Computed values

AlB$_2$P$_2$N in P3m1 by DFT-r2SCAN -> volume per atom 11.4 A^3/atom
orthorhombic germanium monosulfide, carriers: electrons by HSE06 with spin-orbit coupling where it matters, over all directions -> effective mass of electrons 0.16 mₑ
ordered Hg$_{0.5}$Zn$_{0.5}$Se in P4$_1$22 by DFT-HSE06 -> calculated E$_g$ (direct) 2.06 eV
Sr2HfTe4 in Pbam by r2SCAN+rVV10 -> net magnetic moment μ 0.00 μB/atom
intermetallic Ir$_2$Sn$_3$ in P-3m1 by DFT-r2SCAN -> G-modulus 40 GPa, modulus of elasticity 110 GPa
ordered Hg$_{0.25}$Cd$_{0.75}$S(211) surface in P-43m by r2SCAN+rVV10 -> surface formation energy 0.61 J m⁻²
LaWB4 in Pbam by DFT-HSE06 -> HSE06 BTE mean free path Λ$_{50}$ at 50% thermal conductivity accumulation at 300 K 215.8 nm, Γ$_{4ph}$/Γ$_{total}$ of heat-carrying modes (300 K, BTE, HSE06) 2.3 %
Al2NdC2 in P-3m1 by DFT-r2SCAN -> principal plasma energy ratio ħω_p,mid/ħω_p,max 1, solar absorptance of a flat surface 54 %, visible light transmittance of a film 200 nm thick 1 %, −Re(ε)/Im(ε) at a wavelength of 555 nm 0.00, spectral reflectance at 555 nm 25 %, reflectivity difference ΔR between polarisations at λ = 555 nm 21 points
CeSbNTe$_2$(0001) surface in R-3m by DFT-r2SCAN -> surface formation energy 0.04 J m⁻²
TiNb2C3 in Immm by isotropic Eliashberg theory in r2SCAN -> r2SCAN-based isotropic Migdal–Eliashberg critical temperature corrected for spin-orbit interaction where applicable 7.4 K
Rb2PdGe2S6 in Immm by rev-vdW-DF2 -> net magnetic moment μ 0.00 μB/atom
MoSiP$_3$ in P-3m1 by rev-vdW-DF2 -> E$_f$ -0.36 eV atom⁻¹
CuBe3GaO5 in R3m by HSEsol -> calculated bandgap energy 3.67 eV
MgTi5N6 in C2/m by DFT-r2SCAN -> energy width of the hyperbolic regime 0.00 eV, CIELAB chroma 44, CIELAB L* 65, redness (a*) 29, color coordinate b* 33, smallest principal plasma frequency ħω_p 4.20 eV
beryllium arsenide in Ia-3, temperature: 900, bands: hse06, carriers: holes, doping: 19 by strained cells' levels (r2SCAN, without spin-orbit coupling) -> hole deformation potential 2.4 eV
SrOs$_2$RhIrB$_4$(100) surface in P2 by DFT-r2SCAN -> E$_{vac}$ − E$_F$ 3.14 eV
cadmium manganese oxide Cd$_3$MnO$_4$ in Cmmm by r2SCAN+U -> E$_f$ -1.47 eV atom⁻¹
ordered Hg$_{0.25}$Cd$_{0.75}$Se(100) surface in Pmn2$_1$ by r2SCAN+rVV10 -> surface formation energy 0.39 J m⁻²
strontium cadmium bismuth arsenide Sr$_2$CdBiAs in Cmc2$_1$ by r2SCAN+rVV10 -> G-modulus 25 GPa, modulus of elasticity 62 GPa
silicon carbide in P6$_2$22, gap: HSE06, wavelength: 589, thickness: 500 by DFT-r2SCAN -> calculated E$_P$ at the smallest direct gap 4.58 eV
palladium platinum sulfide PdPt$_3$S$_4$ in P4$_2$/m, (352) slab by DFT-r2SCAN -> surface formation energy 1.05 J m⁻²
magnesium platinum oxide MgPtO$_3$ in P2$_1$/c by DFT-r2SCAN -> G-modulus 92 GPa, modulus of elasticity 239 GPa
calcite-type aluminum orthoborate by HSE06+D3 -> E$_f$ -2.88 eV atom⁻¹
titanium tungsten carbide TiW$_3$C$_3$ in Pm-3m by DFT-r2SCAN -> E$_f$ -0.25 eV atom⁻¹
L12 Fe$_3$Ga by r2SCAN, for the best-conducting or the mean polarisation (remark: above a zero of ε1 at 0.45 eV that is too damped to count) -> lowest plasmon energy for the most conductive or the average polarisation 18.13 eV
GaPON$_2$ in P2$_1$ by DFT-r2SCAN -> net magnetic moment μ 0.00 μB/atom
TlAsS2 in Cc by DFT-r2SCAN -> net magnetic moment μ 0.00 μB/atom
La$_4$Si$_2$O$_7$S$_3$ in I4$_1$/amd by DFT-r2SCAN -> bulk modulus B 113 GPa
PbSc$_2$Te$_3$Se in Pnma by Meep, on r2SCAN with the gap of HSE06 -> WGP extinction ratio at 365 nm 41.9 dB, wire-grid polarizer transmittance at 365 nm 62 %
lithium magnesium hafnium nitride Li$_3$MgHf$_{12}$N$_{16}$ in Immm by DFT-r2SCAN -> mass density 11.20 g cm⁻³, decomposition energy (negative if stable) 6 meV atom⁻¹, energy of cohesion 6.80 eV atom⁻¹, total DOS at the Fermi energy 0.16 per eV per atom
yttrium iridium germanide YIr$_2$Ge$_2$ in P4/nmm by DFT-r2SCAN -> volume per atom 17.7 A^3/atom
Y$_3$AlPo$_6$ in Cmc2$_1$, temperature: 900, bands: hse06, carriers: holes, doping: 19 by strained cells' stresses (r2SCAN) -> longitudinal (P-wave) modulus fed into AMSET 62 GPa